Computed values

PET-OMAD-S (machine-learned potential) run on RuSe₂ (ruthenium diselenide) (space group No. 194) (remark: doubtful: it includes the strain energy of another functional's geometry) finished: total energy with respect to the pyrite-type structure = 336.6 meV atom⁻¹
r2SCAN run on MnS₂ (manganese disulfide) (space group No. 166) (remark: doubtful: it includes the strain energy of another functional's geometry) finished: total energy with respect to the pyrite-type structure = -225.9 meV atom⁻¹
PET-OMat-S (machine-learned potential) run on trigonal iridium ditelluride (remark: doubtful: it includes the strain energy of another functional's geometry) finished: total energy with respect to the pyrite-type structure = -28.16 meV atom⁻¹
PBE+D3(BJ) run on ZnSe₂ (zinc diselenide) (space group No. 194) finished: total energy with respect to the pyrite-type structure = 302.6 meV atom⁻¹
r2SCAN+D3(BJ) run on laurite (ruthenium disulfide), starting from the P1 structure finished: total energy with respect to the pyrite-type structure = 0.000 meV atom⁻¹
LDA run on 1T-palladium ditelluride (remark: doubtful: it includes the strain energy of another functional's geometry) finished: total energy with respect to the pyrite-type structure = -44.80 meV atom⁻¹